According to r2SCAN meta-GGA, a neutral Mo vacancy (next to 2 Mo and 6 Nb) in Nb3Mo5 in Im-3m (supercell of 32 atoms) has a DOS within ~0.4 eV of EF of 0.647 states/eV per atom.
According to r²SCAN+SOC, Hf on the Sr site in Sr2Pt3NiAl4 in C222 (substitution level 1/6) has a DOS within ~0.4 eV of EF of 0.531 states/eV per atom.
At the r2SCAN meta-GGA level, Nb substituting for Mo in Ba2MoCrO6 in Fm-3m (1 in 4) (remark: doubtful) shows a DOS within ~0.4 eV of EF of 0.214 states/eV per atom, a spin polarisation of the electronic states near the Fermi level of -99.15 %, a net μ_spin per cell of 9 μB and a largest atomic spin magnetic moment of 2.422 μB.
At the DFT (PBEsol) level, a neutral Te interstitial in Pd2Te3 in P-3m1 (30-atom cell) shows a DOS within ~0.4 eV of EF of 0.519 states/eV per atom.
According to DFT (PBEsol), P substituting for Ge (site 5 of 5) in Sn6CGe5 in P1 (1 in 10) has a DOS within ~0.4 eV of EF of 0.232 states/eV per atom.
According to r2SCAN meta-GGA, a neutral Si vacancy in Ca2Ir2GeSi in P4mm (24-atom cell) has a DOS within ~0.4 eV of EF of 0.468 states/eV per atom.
According to r2SCAN meta-GGA, a neutral Fe vacancy in CaFe2Si2 in I4/mmm (supercell of 25 atoms) has a DOS within ~0.4 eV of EF of 0.563 states/eV per atom, a spin polarisation of the electronic states near the Fermi level of -5.42 %, a net μ_spin per cell of 18.05 μB and a largest atomic spin magnetic moment of 2.272 μB.
At the DFT-LDA level, Ag substituting for Ru (site 3 of 4) in Ru7Rh2Pt in P-6m2 (14.3% Ag) shows a DOS within ~0.4 eV of EF of 1.034 states/eV per atom.
At the HSEsol level, Zr on the Y site in CsCl-type YIn (substitution level 1/16) shows a DOS within ~0.4 eV of EF of 0.484 states/eV per atom.
According to HISS, ordered In0.25Ga0.75Se in Pm-3m has a DOS within ~0.4 eV of EF of 0.321 states/eV per atom and a highest zone-center phonon frequency of the computed cell of 169.4 cm^-1.
At the r2SCAN meta-GGA level, a neutral P vacancy in Y2Ir5P2 in P4/mmm (36-atom cell) shows a DOS within ~0.4 eV of EF of 0.468 states/eV per atom.
At the v2-sregTM level, a neutral O vacancy (site 6 of 8) in TiHf2NbO8 in Pmm2 (supercell of 24 atoms) shows a DOS within ~0.4 eV of EF of 0.238 states/eV per atom.
At the r2SCAN meta-GGA level, Hf6Zr2Mn in P-62m shows a DOS within ~0.4 eV of EF of 1.075 states/eV per atom.
At the r²SCAN+SOC level, a neutral Ag-on-Al antisite defect (5-fold site) in BaAgAl3 in I4mm (supercell of 25 atoms) shows a DOS within ~0.4 eV of EF of 0.399 states/eV per atom.
At the DFT (PBEsol) level, a neutral Ni vacancy in ZrTi2NiSi4 in Pm (32-atom cell) shows a DOS within ~0.4 eV of EF of 0.555 states/eV per atom.
At the DFT (PBEsol) level, a neutral Sb vacancy in Ag6SnSb in P4/mmm (supercell of 32 atoms) shows a DOS within ~0.4 eV of EF of 0.296 states/eV per atom.
According to TM, ordered Ba2C2Br0.5Cl0.5 in C2 (remark: doubtful: the average over energy may be far from the value at the Fermi level itself, and can even change the other way) has a DOS within ~0.4 eV of EF of 0.362 states/eV per atom.
According to AM05, Hf4ZnC2Sb in P-6m2 has a DOS within ~0.4 eV of EF of 0.475 states/eV per atom.
According to DFT-LDA, C on the S site (next to 2 Cu and 2 Ge) in copper germanium sulphide (Cu2GeS3) in Imm2 (substitution level 1/15) has a DOS within ~0.4 eV of EF of 0.299 states/eV per atom.
According to r2SCAN meta-GGA, Mg3Y3RhAgAu in P-6 has a DOS within ~0.4 eV of EF of 0.715 states/eV per atom.
At the r2SCAN meta-GGA level, La4Pd3PtP2As2O4 in Fmm2 shows a DOS within ~0.4 eV of EF of 0.365 states/eV per atom and an energy relative to the composition-weighted average of La2Pd2PAsO2 and La2Pt2PAsO2 in their P4mm forms of -6.859 meV/atom.
According to r2SCAN meta-GGA, a neutral Co vacancy (next to 7 Fe and 1 Ge) in Fe5Co6Ge in Immm (supercell of 24 atoms) has a DOS within ~0.4 eV of EF of 0.302 states/eV per atom, a spin polarisation of the electronic states near the Fermi level of -3.21 %, a net μ_spin per cell of 48.52 μB and a largest atomic spin magnetic moment of 3.186 μB.
According to r2SCAN meta-GGA, Co substituting for Ru in RuAgCuO4 in Imma (1 in 4) has a DOS within ~0.4 eV of EF of 0.366 states/eV per atom, a spin polarisation of the electronic states near the Fermi level of -10.94 %, a net μ_spin per cell of 6.708 μB and a largest atomic spin magnetic moment of 1.562 μB.
According to v2-sregTM, Zr on the Y site in YAuSi in P6_3mc (substitution level 1/8) has a DOS within ~0.4 eV of EF of 0.453 states/eV per atom.
At the DFT (PBEsol) level, a neutral H interstitial defect in Pt5Al in P-62m (supercell of 36 atoms) shows a DOS within ~0.4 eV of EF of 0.885 states/eV per atom.
According to DFT (PBEsol), AISe (AgInSe2) in P3m1 has a DOS within ~0.4 eV of EF of 0.189 states/eV per atom.
According to r²SCAN+D3(BJ)-ATM+SOC, Nb4ZnSnC2 in P-6m2 has a DOS within ~0.4 eV of EF of 0.479 states/eV per atom.
At the r²SCAN+SOC level, Y4AsPSe2 in P2/m shows a DOS within ~0.4 eV of EF of 0.312 states/eV per atom.
At the HISS level, a neutral O interstitial defect in La3Cu4P4 in Immm (supercell of 33 atoms) shows a DOS within ~0.4 eV of EF of 0.227 states/eV per atom.
According to optB88-vdW, a neutral Ag self-interstitial in Ag7Cu2 in C2/m (supercell of 36 atoms) has a DOS within ~0.4 eV of EF of 0.245 states/eV per atom.
At the DFT (PBEsol) level, PtCu6 in P-1 shows a DOS within ~0.4 eV of EF of 0.353 states/eV per atom.
According to r²SCAN+rVV10, Hf substituting for In in rock-salt InP in Fm-3m (6.25% Hf) has a DOS within ~0.4 eV of EF of 0.399 states/eV per atom.